First-principles data

transition-state theory on r2SCAN+rVV10 (no better than guessing on published processes) gives the initial uptake of bis(cyclopentadienyl)cobalt after the inhibitor acetylacetone (enol) (100 Pa; a layer with a one-molecule gap in each cell wherever it stays) on bare Cu(111) versus methylated amorphous SiO2 (a model of SiOCH), with 2.8 Si-CH3 and 1.4 OH per nm² (precursor at 10 Pa) (remark: this method missed its lab check on sticking probabilities; first steps on ideal surfaces, not a film's selectivity; one patch of a glass that a learned potential made; the slab may have a lower form; this approach missed its lab check on selectivity; uptake on Cu(111) is rough) a log10 of the uptake selectivity for Cu(111) over SiOCH (ratio of rates) at 150 °C of 4.7, a log10 of the uptake selectivity for Cu(111) over SiOCH (ratio of rates) at 250 °C of 3.6 and a log10 of the uptake selectivity for Cu(111) over SiOCH (ratio of rates) at 350 °C of 2.8.